DFT results

1. Mn1 Zn13 (C2/m): r²SCAN incompressibility 84 GPa
2. Co2 Mn1 Zn1 (P4/mmm): r²SCAN incompressibility 145 GPa
3. In1 Ir1 Pd1 Y1 (F4̄3m): r²SCAN incompressibility 137 GPa
4. Ag1 Au1 Cu1 Zn1 (F4̄3m): r²SCAN incompressibility 134 GPa
5. As1 C1 Cr2 (R3̄m): r²SCAN incompressibility 167 GPa
6. Mn1 P2 S6 (C2): r²SCAN+rVV10 incompressibility 27 GPa
7. Ir1 Rh1 Ti6 (Cmmm): r²SCAN incompressibility 158 GPa
8. Cr1 Cu2 S4 (P4̄2m): r²SCAN+rVV10 incompressibility 33 GPa
9. Ir2 La6 Pt1 Rh1 (R3): r²SCAN incompressibility 49 GPa
10. Cd1 Cu2 Nd2 (P4/mbm): r²SCAN incompressibility 66 GPa
11. umangite (Cu₃Se₂): r²SCAN incompressibility 83 GPa
12. Ca2 O2 S2 Sn1 (C2/m): r²SCAN incompressibility 66 GPa